Computed values

outward O migration at ferromagnetic Ni(111), adsorbed oxygen at 4.2 atoms per nm² (2 per cell), only the most loosely bound atom below the surface, moving from its most favorable site between 2.15 and 4.3 Å deep to the most favorable one at most 2.15 Å deep by BEEF-vdW on rescaled rev-vdW-DF2 geometries (remark: not checked against measurements; not the effective barrier, as the route passes a lower minimum that would trap the atom) => E_TS − E_IS without zero-point energy 0.97 eV
outward migration of hydrogen at Pt(111), H areal density 2.1 nm⁻², from the energetically preferred site 2.15–4.3 Å below the surface to that in the top 2.15 Å by BEEF-vdW on rescaled rev-vdW-DF2 geometries (remark: not checked against measurements; not the effective barrier, as the route passes a lower minimum that would trap the atom) => E_TS − E_IS without zero-point energy 0.04 eV
diffusion of subsurface N toward the Si-terminated C54-TiSi2(111) surface, axes a < b < c, 1.5 N atoms/nm², from its most stable site 2.15 to 4.3 Å deep to that up to 2.15 Å deep by r2SCAN+rVV10 on rescaled rev-vdW-DF2 geometries (remark: not checked against measurements; the clean surface is partly reconstructed; not the effective barrier, as the route passes a lower minimum that would trap the atom) => E_TS − E_IS without zero-point energy 0.57 eV
Si out-diffusion at Al-terminated Al3Ti(110), Si areal density 1.4 nm⁻², from the energetically preferred site 2.15–5 Å below the surface to that in the top 2.15 Å by rev-vdW-DF2 (remark: not checked against measurements; metastable, as a structure with a displaced host atom lies over 1 eV lower; the saddle leads to a state with a displaced host atom; not the effective barrier, as the route passes a lower minimum that would trap the atom) => E_TS − E_IS without zero-point energy 0.75 eV
outward P diffusion at TiSi(210) (Si/Ti termination), axes b < c < a, 1.0 P atoms/nm², from its most stable site 2.15 to 4.3 Å deep to that up to 2.15 Å deep by RPBE on rescaled rev-vdW-DF2 geometries (remark: not checked against measurements; metastable, as a structure with a displaced host atom lies over 1 eV lower; the saddle leads to a state with a displaced host atom; not the effective barrier, as the route passes a lower minimum that would trap the atom) => E_TS − E_IS without zero-point energy 0.77 eV
inward migration of nitrogen at the aluminum-terminated θ-CuAl2(001) surface, 9.6 N/nm² (7/cell), weakest-bound adatom, surface → subsurface (≤ 2.15 Å deep), most stable site of each, rest on the surface by rev-vdW-DF2 (remark: not checked against measurements; the layer reconstructs the surface, and other reconstructions may be lower; metastable, as a structure with another adatom moved lies lower; a whole plane shifted sideways, so it may depend on the slab's size; a lower route may have been missed; a lower minimum on the outer side makes the barrier from there higher; not the effective barrier, as the route passes a lower minimum that would trap the atom) => E_TS − E_IS without zero-point energy 0.47 eV
F out-diffusion at Al-terminated NiAl(100), least strongly bound atom of the F adlayer (10.6 nm⁻², 7 per cell), from its lowest-energy site within 2.15 Å below the surface to its lowest-energy adsorption site, other adatoms remaining on the surface by BEEF-vdW on rescaled rev-vdW-DF2 geometries (remark: not checked against measurements; the saddle leads to a state with a displaced host atom; not the effective barrier, as the route passes a lower minimum that would trap the atom) => E_TS − E_IS without zero-point energy 0.08 eV
P out-diffusion at Si-terminated TaSi2(10-12), P areal density 1.0 nm⁻², from the energetically preferred site 2.15–4.3 Å below the surface to that in the top 2.15 Å by BEEF-vdW on rescaled rev-vdW-DF2 geometries (remark: not checked against measurements; metastable, as a structure with a displaced host atom lies over 1 eV lower; a lower route may have been missed; the saddle leads to a state with a displaced host atom; not the effective barrier, as the route passes a lower minimum that would trap the atom) => E_TS − E_IS without zero-point energy 0.22 eV